First-principles data

PBEsol ΔSCF on r2SCAN+rVV10 geometries predicts that a surface N atom (bonded to 2 Si, and to Mg of the adsorbate; 1.5 Å below the adsorbate-free surface's top heavy atom) beside the adsorbed product of the step N-H* + MgCp2 → N-Mg(C5H5)* + CpH on (0001) surface of β-Si3N4 with NH2 and NH coverages of 6.0 and 6.0 nm⁻² (θ = 0.67 nm⁻²) (remark: its lab check passed, but had no case like this; the product may have lower forms) has a core-level N 1s binding energy (from the vacuum level of the adsorbate-free surface, calibrated to one measured line) of 399.42 eV and a core-level N 1s binding-energy shift (relative to the substrate's own line) of -1.13 eV. HSE06 ΔSCF on r2SCAN+rVV10 geometries predicts that an N atom (in C5H9N2, which has no bond to the surface; bonded to 3 C; one of 2 alike) of reacted 1,3-dimethylimidazol-2-ylidene (turned into C5H9N2 (with H from the slab, with no bond to the surface)) on amorphous SiO2 with a surface OH density of 4.1 nm⁻² (θ = 0.69 nm⁻²) (remark: its lab check passed, but had no case like this; one small patch, and a learned potential made the glass; the surface is metastable, as it has a lower form; other products may be lower) has a core-level N 1s binding energy (from the vacuum level of the adsorbate-free surface, calibrated to one measured line) of 407.73 eV.